First-principles data

We ran harmonic transition-state theory on optB88-vdW//rev-vdW-DF2 on CHCHCC(a) → C2H2(a) + C2(a) on the molybdenum (110) surface (remark: the same calculation in rev-vdW-DF2 missed its lab check on barriers) and found that its log10 k_fwd (s⁻¹) at 200 °C is 9.9, its log10 k_fwd (s⁻¹) at 300 °C is 10.4, its log10 k_fwd (s⁻¹) at 400 °C is 10.8 and its log10 of the reverse rate constant in s⁻¹ at 300 °C, per site at unit coverages is 0.6. When *Rh(CH2CHCCH2) → *Rh + *CH2CHCCH2 on Rh(111) is calculated with harmonic transition-state theory on rev-vdW-DF2 (remark: this method missed its lab check on barriers; the saddle has no imaginary mode on a rigid slab), the log10 k_fwd (s⁻¹) at 200 °C is 9.1, the log10 k_fwd (s⁻¹) at 300 °C is 9.7, the log10 k_fwd (s⁻¹) at 400 °C is 10.2 and the log10 of the reverse rate constant in s⁻¹ at 300 °C, per site at unit coverages is 11.7.